DFT results

HSE06 hybrid DFT run on thortveitite-type Lu₂Si₂O₇, +2.25% shear strain between [001] and [010] (remark: doubtful) finished: hole mass (harmonic mean over directions) = 2.518 m_e
DFT (PBEsol) run on MnCd₂ (P4/mmm, tetragonal), on the lattice of MnAl2 finished: transverse speed of sound in a polycrystal = 2.795 km/s, elastic Debye temperature = 374.5 K
DFT (PBEsol) run on La₃Fe₂Ge₄ (C2/m, monoclinic) finished: net magnetic moment = 0.1 μB per atom
DFT (PBEsol) run on CuCr2Se4 (Fd-3m) finished: lattice constant a = 10.22 Å, density = 6.010 g/cm³, mean distance to the nearest neighbour = 2.383 Å, shortest distance from Cr to its first shell of neighbours = 2.483 Å, longest distance from Cr to its first shell of neighbours = 2.483 Å [lab value: a = 10.36 Å (spinel), density = 5.818 g/cm³ (spinel, ceramic, X-ray density)]